First-principles data

r2SCAN+rVV10 gives the reaction N-H* + RuO4 → N-RuO3(OH)* (with one of the surface's N pulled off it and onto the Ru in the product's settled form) on aminated monoclinic HfO2(001), with 3.8 bridging NH2 and 3.8 bridging OH per nm² (1.06 nm² cell) (remark: the slab has a lower form) a H–O separation at the saddle point for the bond that forms of 1.13 Å, a Ru–N separation at the saddle point for the bond that forms of 2.12 Å, a d_TS(N–H) of the bond cleaved in the reaction of 1.37 Å, a lower bound on ν_imag of the transition state of 1751 cm-1 and a ZPE contribution to the energy of the transition state measured from the separated reactants of -0.17 eV.